First-principles data

| formula | symmetry | system | method | remark | result |
|---|---|---|---|---|---|
| MoCu3 | P4/mmm | - | LDA | - | formation energy from the elements 0.11 eV atom⁻¹ |
| Be1 S1 Se4 Zn4 | R3m | - | HSE06 | - | calculated direct band gap 2.716 eV |
| NaK3S2 | P-4m2 | - | DD-RSH-CAM | - | calculated direct band gap 4.525 eV |
| At3 Na1 Sr1 | P63/mmc | at 3 GPa | r2SCAN | without LO-TO splitting | highest Γ-point phonon frequency 193 cm^-1 |
| Ca6 S5 Se1 | C2/m | -3% uniaxial strain along [100], other dimensions held | PBEsol | without LO-TO splitting | highest Γ-point phonon frequency 287 cm^-1 |
| Ge1 O4 Si1 | I41md | -2% uniaxial strain along [110] | rigid-ion Morse (force field) | - | mean atomic volume 8.8 Å3/atom |
| Hf1 S6 Sn2 | R-3 | - | LDA | - | average electron effective mass 0.46 m₀ |
| CsSrTlCl6 | P312 | - | PBEsol | doubtful | reciprocal of the direction-averaged inverse hole effective mass 5.006 m₀ |
| Ge1 Si3 Ti4 | Cmmm | - | PBEsol | without LO-TO splitting | highest Γ-point phonon frequency 386 cm^-1 |
| Na1 O2 Tl1 | R3m | - | LDA | - | calculated direct band gap 0.559 eV |
| C2 Lu3 | P-3m1 | - | PBEsol | - | average DOS within approximately ±0.2 eV of the Fermi level 0.555 states/eV per atom; Hill shear modulus 36.02 GPa; E_Hill 90.63 GPa; C11 189.1 GPa; C12 48.01 GPa; C13 16.36 GPa |
| Al2 Co3 Cu1 | P4mm | - | AM05 | - | mean atomic volume 11.4 Å3/atom |